First-principles data

formula	space group	case	method	remark	result
gas-phase reaction HfI4 + Si(OH)(CH3)(OSiH3)2 → Hf(OSi(CH3)(OSiH3)2)I3 + HI	-	second reactant: a molecular model of a silanol beside a methyl; surface modeled: a low-k organosilicate	transition-state theory with Eckart tunneling on ωB97M-V//ωB97X-D3(BJ)	not checked against measurements; another of the model's groups binds in the highest saddle, which may lie too low; overstated, as the saddle lies below the reactants	log10 of the rate constant in cm³ molecule⁻¹ s⁻¹ (100 °C, high-pressure limit) -14.1; log10 of the rate constant in cm³ molecule⁻¹ s⁻¹ (200 °C, high-pressure limit) -14.7; log10 of the rate constant in cm³ molecule⁻¹ s⁻¹ (300 °C, high-pressure limit) -15.1; log10 of the rate constant in cm³ molecule⁻¹ s⁻¹ (400 °C, high-pressure limit) -15.3
amorphous ternary oxide containing indium and zinc in a mole ratio of 2 to 1	-	Zn atom (bonded to 4 O at 1.98 to 2.02 Å), pristine structure from quench run 6	r²SCAN	such values missed their lab check; a learned potential made the glass	quadrupole coupling C_Q of ⁶⁷Zn 20.9 MHz; field-gradient asymmetry η 0.09
clean Co(0001)	-	band of the Co-S stretch of S bonded to C and three Co (mixed with the motion of the slab's own bonds; the lower in wavenumber of 2 such; one mode per cell) at the reacting site after the step EtSH → SEt* + H* (EtSH dissociates at a bond to H), 0.8 nm² surface cell	rev-vdW-DF2	not checked against measurements; the product may have lower forms	infrared intensity (per cell, field normal to the surface) 0.0 km/mol
amorphous In-Ga-Zn oxide (In:Ga:Zn = 10:1:1)	-	O atom (neighbours Ga at 1.98 Å (which has 4 O), In at 2.10 Å (5 O), Zn at 2.11 Å (4 O); 2.47 Å from the defect) at an O vacancy holding one H (charge +1; as H on metal; the missing O was bonded to 1 In, 1 Ga and 1 Zn; nearest metals Ga at 1.8 Å, Zn at 2.0 Å, In at 2.2 Å, In at 3.3 Å and In at 3.7 Å)	r²SCAN	not checked against measurements; a learned potential made the glass; the structure isn't a minimum in HSE06; without the cell's charged background, about 0.2 eV higher per unit of positive charge; with the core hole its sign may differ	initial-state O 1s binding-energy shift (relative to its element's mean in the defect-free film) 0.22 eV; initial-state O 1s binding-energy shift (relative to the same atom without the defect) 0.34 eV
AuAl2	Fm-3m, cubic	unsupported Ø 0.48 nm nanowire with [100] axial orientation, made, 6 atoms/cell, cell formula Al4Au2, competing magnetic solution, m_max = 0.01 μ_B, Σm_i = 0 μ_B	r²SCAN	not checked against measurements; very sensitive to the Fermi level; another spin state competes	ballistic conductance per cross-sectional area (300 K, current along the wire) 0.269 ×10¹⁵ S/m²
reaction Hf(MeCp)2(CH3)* → Hf(MeCp)(CH3)* + (MeCp)* on Hf/N-terminated HfN(100)	-	-	harmonic transition-state theory on r2SCAN+rVV10//rev-vdW-DF2	the same calculation in rev-vdW-DF2 missed its lab check on barriers; DFT didn't follow the whole path	log10 of the forward rate constant in s⁻¹ (200 °C) 5.8; log10 of the forward rate constant in s⁻¹ (300 °C) 7.2; log10 of the forward rate constant in s⁻¹ (400 °C) 8.2; log10 of the backward rate constant in s⁻¹ (300 °C, per site at unit coverages) -2.0
water attack on the SiN_x model cluster Si(OH)3-NHSiH3 in the aqueous phase with rupture of the Si–N bond	-	in neat water with 4 additional explicit waters, associative route	LC-ωPBE-D3(BJ)/SMD//B3LYP-D4	this method missed its lab check	Gibbs energy of the reactant complex relative to the separated reactants (25 °C) 19.2 kJ/mol; Gibbs energy of the first transition state relative to the separated reactants (Si-O forms, 25 °C) 79.2 kJ/mol; Gibbs energy of the first intermediate relative to the separated reactants (adduct, 25 °C) 75.5 kJ/mol; Gibbs energy of the second intermediate relative to the separated reactants (adduct, 25 °C) 84.2 kJ/mol; Gibbs energy of the third intermediate relative to the separated reactants (adduct, 25 °C) 28.3 kJ/mol; Gibbs energy of the fourth transition state relative to the separated reactants (Si-N breaks, 25 °C) 33.5 kJ/mol
c-Si	-	As–Si complex (As_{Si}–Si_{i}), net spin moment: 0 μB for charge +1, 1 μB for charge 0	r²SCAN	it has rearranged away from the named sites; one vibration describes it poorly; such barriers missed their lab check, and real ones can be far lower	Marcus capture barrier (electron capture at charge +1) 0.14 eV; classical capture barrier from the configuration-coordinate curves (hole capture at charge 0) 0.04 eV; Marcus capture barrier (hole capture at charge 0) 0.02 eV
anatase TiO2:Cl (I41/amd) with Cl_O on 0.781% of O sites, 4.6×10²⁰ cm⁻³	-	periodic array of neutral dopants, undoped r2SCAN lattice, site symmetry m, no SOC	LAK on r2SCAN geometries	not checked against measurements; another form is close in energy, and other methods may prefer it	shift of the valence band edge on doping (aligned at the host's cores) -0.026 eV; spectral weight kept by the valence band edge 96 %; share of the valence band edge on Cl 0.3 %; shift of the conduction band edge on doping (aligned at the host's cores) 0.026 eV; spectral weight kept by the conduction band edge 97 %; share of the conduction band edge on Cl 0.0 %
rocksalt MgO	-	Ga–H complex (Ga_{Mg}–H_{i}), charge -2, atom: Mg with 1 H at 1.78 Å and 6 O at 2.13 to 2.24 Å, 1.8 Å from the defect	PBEsol ΔSCF on r2SCAN geometries	such values missed their lab check, which had only other elements; the frozen core may make Mg's shifts 10 to 20% too large	core-level Mg 2p binding-energy shift (relative to the perfect crystal) -0.69 eV
clean TiN(100) surface	-	ordered monolayer of the carboxylic acid C8H8O2 (R-COOH → RCOO* + ½ H2, R = benzyl), molecules packed at 3.2 per nm², 2 to a cell	rev-vdW-DF2	-	mean number of bonds to the surface 2 per molecule; mean bond length from the molecule's O to the surface's Ti 2.08 Å
amorphous SiO2 surface model (OH coverage = 4.1 nm⁻²)	-	band of the C-C stretch of CH3 bonded to C (mixed with the rock of CH3 bonded to C; N-C stretch of CH3 bonded to N; the higher in wavenumber of 2 such; one mode per cell) at the reacting site after the step (O)2Hf(NEtMe)2* + H2O → (O)2Hf(NEtMe)(OH)* + HNEtMe (earlier: Hf(NEtMe)4 binds at O-H and loses NEtMe as HNEtMe, then the grafted group loses NEtMe as HNEtMe to another O-H), 1.5 nm² surface cell	rev-vdW-DF2	not checked against measurements; one small patch, and a learned potential made the glass; the product may have lower forms	infrared intensity (per cell, field normal to the surface) 49 km/mol
cubic Y2O3	Ia-3	Fe on Y's site, charge +1, spin 2, on the Y site with 6 O at a mean 2.28 Å, about Ci symmetry, nucleus: Y with 6 O at 2.22 to 2.39 Å, 3.43 Å from the atom with the most spin, mean of 2 alike	HSE06	hardly checked against measurements for such a metal; the isotropic part lacks core polarization	principal ⁸⁹Y hyperfine value (smallest in size) -1.36 MHz; principal ⁸⁹Y hyperfine value (middle in size) -1.51 MHz; principal ⁸⁹Y hyperfine value (largest in size) -2.21 MHz
WC	P-6m2, hexagonal	vacancy-mediated migration of Be, C sublattice, paired with V_C, rich limits at the elemental references or the onset of spontaneous vacancy formation, other compounds not considered	optB86b-vdW on r2SCAN geometries	the same calculation in r2SCAN missed its lab check; diffusion in real samples may be far faster	activation energy of diffusion with equilibrium vacancies (W-rich) 4.82 eV; activation energy of diffusion with equilibrium vacancies (C-rich) 5.31 eV
Zn2SnO4 (P4122) with In on 12.5% of the Zn sites (3.1×10²¹ cm⁻³)	-	periodic array of neutral dopants, site beside 4 O, at the undoped r2SCAN lattice, site symmetry 2, no spin-orbit coupling	TASK on r2SCAN geometries	the same calculation in HSE06 missed its lab check; another form is close in energy, and other methods may prefer it	optical effective mass of the electrons 0.596 m_e; unscreened plasma energy 2.67 eV
elementary step CH3I* + * → CH3* + I* on Ni2Al3(10-11) with Al termination	-	-	RPBE//rev-vdW-DF2	not checked against measurements	reaction energy (each species adsorbed separately) -2.33 eV
bare AlN(10-10)	-	F atom (bonded to B) of intact adsorbed BF3, coverage 1.08 per nm²	PBEsol ΔSCF on r2SCAN+rVV10 geometries	its lab check passed, but had no case like this; at best metastable, as a reacted form is lower; a bond of the surface opens	core-level F 1s binding energy (from the vacuum level of the adsorbate-free surface, calibrated to one measured line) 691.09 eV
borosilicate glass with 4 B per 15 Si and one extra Ni atom	-	charge state q = +1, lowest-energy site per supercell, averaged over supercells	r²SCAN	this method missed its lab check; the glass is a bond-switching model	distance from Ni to its nearest atom 2.03 Å
2H-MoTe2	P63/mmc	Mn on Mo's site	DD-RSH-CAM	this charge state isn't settled	distance from the Mn atom to its nearest neighbour, Te (charge 0) 2.74 Å; displacement of the Mn atom from the lattice site (charge 0) 0.10 Å; distance from the Mn atom to its nearest neighbour, Te (charge -1) 2.73 Å; displacement of the Mn atom from the lattice site (charge -1) 0.16 Å; distance from the Mn atom to its nearest neighbour, Te (charge -3) 2.72 Å; displacement of the Mn atom from the lattice site (charge -3) 0.02 Å
extra hydrogen atom in an interstitial position near the boundary between HfO2 (amorphous) and MoS2 (monolayer)	-	site 0.4 Å deep in the MoS2 monolayer from interface 2, bound to 1 O (charge +1) or to 1 S (charge -1)	HSE06+D3(BJ)	one site in one model; this method missed its lab check	effective correlation energy U (charge 0) -2.57 eV
AlEt3 adsorbed on bare GaN(10-10)	-	coverage 1.01 × 10¹⁴ cm⁻², molecular state	r2SCAN+rVV10	at best metastable, as a reacted form is lower in r2SCAN+rVV10	net Bader charge on the adsorbate 0.26 e; vacuum level shift on adsorption -0.64 eV
Cl-terminated Ge(100)-(2×1) (one Cl per dimer atom)	-	one impact of a neutral 25 eV Ar atom, incidence normal to the surface, impact site 0.1 Å from the uppermost Ge atom, passing 0.70 Å from Cl sitting 2.0 Å above the top and 0.10 Å from Ge sitting at the top, target at 0 K	r2SCAN molecular dynamics	not checked against measurements; one trajectory, not a mean	kinetic energy of the reflected Ar 0.31 eV; share of its energy that the reflected Ar keeps 1.2 %; exit angle of the reflected Ar (from the normal) 17 degrees; scattering angle of the reflected Ar (from its incident direction) 163 degrees
SiH3SiH2 adsorbate on a tetragonal WSi2(112) slab with Si termination and a pre-existing Si adlayer of 14.5 atoms/nm²	-	supercell area of 1.24 nm²	r2SCAN+rVV10//rev-vdW-DF2	the same calculation in rev-vdW-DF2 missed its lab check on clean surfaces; an adsorbed state may be short-lived; the search may have missed a lower arrangement of the layer	formation energy (against SiH4(g) and H2(g)) -1.10 eV; change in adsorption energy from the clean surface (positive if weaker) -0.09 eV
hexagonal La2O3	P-3m1, trigonal	Si–H complex (Si_{La}–H_{i}), charge state 0, Cs symmetry	HSE06 at r2SCAN's lattice	-	mean distance from H to 3 La neighbours (for the defect's H, 70-site cell, one k-point) 2.490 Å; mean distance from Si to 4 O neighbours (for the defect's Si, 70-site cell, one k-point) 1.649 Å